Calculated properties

Within MACE-MPA-0 (machine-learned potential), Ge5SnSiC5 in No. 6 (uniaxial strain ε = -0.5% along [010]) is found to have an energy relative to the unstrained structure of 0.131 meV atom⁻¹ and a uniaxial stress (tension positive) of -0.610 GPa.

rock salt ScAs in No. 225 (under biaxial strain of -1% in the (001) plane) was studied in PET-OMat-S (machine-learned potential), where its energy relative to the unstrained structure equals 2.754 meV atom⁻¹ and its mean in-plane normal stress in the tension-positive convention equals -2.184 GPa.

Within rSCAN, HfFeSe in No. 216 (uniaxial strain ε = -1.2% along [111]) (remark: doubtful: it includes the strain energy of another functional's geometry) is found to have an energy relative to the unstrained structure of 2.878 meV atom⁻¹.

Within PET-OMAD-S (machine-learned potential), a 2D form of PbO (uniaxial strain of -1.2% in the sheet plane, transverse to the shortest primitive vector) is found to have an energy relative to the unstrained structure of 0.240 meV atom⁻¹ and a uniaxial stress (tension positive) of -0.196 N/m.

ordered In0.875Al0.125N in No. 6 (under biaxial strain of -0.5% in the (001) plane) was studied in PBE, where its energy relative to the unstrained structure equals 0.682 meV atom⁻¹ and its mean in-plane normal stress in the tension-positive convention equals -1.283 GPa.

Within GFN1-xTB (tight binding), SiGe7 in Amm2 (+1% uniaxial strain along [010]) is found to have an energy relative to the unstrained structure of 0.672 meV atom⁻¹ and a uniaxial stress (tension positive) of 0.843 GPa.

Ba3P6N8O6 in P-3 (+1.5% shear strain between [1-100] and [11-20]) was studied in MACE-MPA-0 (machine-learned potential), where its energy relative to the unstrained structure equals 0.658 meV atom⁻¹ and its shear stress equals 1.054 GPa.

Ni3Au3Sn2 in No. 166 (+3% equibiaxial strain in (10-10), other strain components zero) was studied in MACE-MPA-0 (machine-learned potential), where its energy relative to the unstrained structure equals 19.51 meV atom⁻¹ and its mean in-plane normal stress in the tension-positive convention equals 5.676 GPa.

HfTa2W2C5 in No. 44 (uniaxial strain ε = +2.4% along [010]) was studied in SevenNet-l3i5 (machine-learned potential), where its energy relative to the unstrained structure equals 8.996 meV atom⁻¹ and its uniaxial stress (tension positive) equals 10.29 GPa.

Ag2Cu2Al in R3m (+1.6% biaxial strain in the (0001) plane) was studied in PET-OMAD-S (machine-learned potential), where its energy relative to the unstrained structure equals 4.490 meV atom⁻¹ and its mean in-plane normal stress in the tension-positive convention equals 2.994 GPa.

Within PBEsol, Sn2GeTe3 in No. 164 (under biaxial strain of +2% in the (0001) plane) (remark: doubtful) is found to have an energy relative to the unstrained structure of 2.630 meV atom⁻¹.

Sr2HfTiO6 in P4/mmm (+1.5% uniaxial strain along [110], other dimensions held) was studied in PBEsol, where its energy relative to the unstrained structure equals 2.868 meV atom⁻¹ and its uniaxial stress (tension positive) equals 4.980 GPa.

Within PET-OMat-S (machine-learned potential), FeCoB2 in P21/m (+0.8% biaxial strain in the (001) plane) is found to have an energy relative to the unstrained structure of 1.450 meV atom⁻¹ and a mean in-plane normal stress in the tension-positive convention of 3.692 GPa.

alpha-Si3N4 in P31c (-2.25% biaxial strain in the (0001) plane) was studied in GFN1-xTB (tight binding), where its energy relative to the unstrained structure equals 12.81 meV atom⁻¹ and its mean in-plane normal stress in the tension-positive convention equals -8.043 GPa.

Within MACE-MPA-0 (machine-learned potential), Cd5ZnP2BiAs in No. 38 (+3% equibiaxial strain in (001), other strain components zero) is found to have an energy relative to the unstrained structure of 9.276 meV atom⁻¹ and a mean in-plane normal stress in the tension-positive convention of 1.694 GPa.

Within GFN1-xTB (tight binding), ordered InP0.5As0.5 in No. 115 (uniaxial [100] strain of +3%, laterally clamped) is found to have an energy relative to the unstrained structure of 6.718 meV atom⁻¹ and a uniaxial stress (tension positive) of 2.596 GPa.